Calculated properties

Q: What does HSE06 give for HgOHF (P2_12_12_1, no. 19)?
A: The calculated least direct gap is 3.12 eV, the calculated band gap with spin-orbit coupling is 2.73 eV and the calculated least direct gap with spin-orbit coupling is 3.05 eV.

Task: estimate the HSE06 result for SnCa2Na4P4 (Cc, no. 9).
Answer: calculated least direct gap 1.56 eV, calculated band gap with spin-orbit coupling 1.56 eV and calculated least direct gap with spin-orbit coupling 1.56 eV

Task: estimate the r2SCAN result for ordered Rb0.5K1.5CdSn (Pm, no. 6).
Answer: calculated least direct gap 0.53 eV and calculated band gap with spin-orbit coupling 0.22 eV

Q: What does HSE06 give for Ra2SrF6 (Immm)?
A: The calculated least direct gap is 8.01 eV, the calculated band gap with spin-orbit coupling is 7.80 eV and the calculated least direct gap with spin-orbit coupling is 7.85 eV.

Q: What does HSE06 give for Be2CdSe3 (Fdd2, no. 43)?
A: The calculated least direct gap is 3.34 eV and the calculated band gap with spin-orbit coupling is 3.24 eV.

Q: What does HSE06 give for Ti2AlAg2S6 (C2/m, no. 12)?
A: The calculated least direct gap is 1.30 eV.

Q: What does HSE06 give for C20H18N4NiO6 (P-1, no. 2)?
A: The calculated least direct gap is 4.43 eV.

Task: estimate the r2SCAN result for HfNiCsS3 (P-1, no. 2).
Answer: calculated least direct gap 0.66 eV and calculated band gap with spin-orbit coupling 0.52 eV

Task: estimate the HSE06 result for C5H6ClN3O (Pnma, no. 62).
Answer: calculated least direct gap 5.24 eV and calculated band gap with spin-orbit coupling 5.22 eV

Q: What does HSE06 give for C6H16Cl4MnN2 (P21/m)?
A: The calculated least direct gap is 6.00 eV.

Q: What does HSE06 give for FeV3O8 (P-1)?
A: The calculated least direct gap is 2.37 eV.

Task: estimate the HSE06 result for GeSi2P4 (P-42m, no. 111).
Answer: calculated least direct gap 0.40 eV, calculated band gap with spin-orbit coupling 0.40 eV and calculated least direct gap with spin-orbit coupling 0.40 eV

Task: estimate the HSE06 result for VAgTl2Cl6 (C2/m, no. 12).
Answer: calculated least direct gap 2.67 eV and calculated band gap with spin-orbit coupling 2.61 eV

Task: estimate the r2SCAN+rVV10 result for C14H11DyN2O11 (P-1, no. 2) (remark: 4f levels left out).
Answer: calculated least direct gap 3.03 eV

Q: What does HSE06 give for CuBi2CsS4 (Cmc2_1, no. 36)?
A: The calculated least direct gap is 1.27 eV, the calculated band gap with spin-orbit coupling is 0.63 eV and the calculated least direct gap with spin-orbit coupling is 0.65 eV.

Q: What does r2SCAN+rVV10 give for AgK2PS4 (P-1, no. 2)?
A: The calculated least direct gap is 2.68 eV.